Computed values

trigonal ZrTeSe in P3m1 was studied in HSE06 (remark: without spin-orbit coupling), where its calculated Eg equals 0.28 eV.